First-principles data

Formula; System; Method; Remark; Computed average energy of the Se p in-gap band measured from the valence-band maximum [eV]; Computed onset of the Se p impurity band in the band gap, measured from the valence band top [eV]; Computed upper edge of the Se-p gap band vs. VBM [eV]; Occupancy of the Se p level in the band gap [%]; Se p gap level, fraction on Se [%]
In2O3 (Ia-3) with Se on 1.04% of the O sites (4.8×10²⁰ cm⁻³); periodic array of neutral dopants, at the undoped r2SCAN lattice, no spin-orbit coupling; r²SCAN; not checked against measurements; 0.67; 0.65; 0.68; 100; 29